DFT results

## Rb$_2$CuRhBr$_6$ in Fm$\bar{3}$m, #225
r2SCAN+rVV10 results
formation energy per atom: -1.08 eV/atom

## ferruccite (NaBF4) in Cmcm
r2SCAN meta-GGA results
formation energy per atom: -3.18 eV/atom
experimental value: formation enthalpy = -1843.5 kJ/mol (298 K)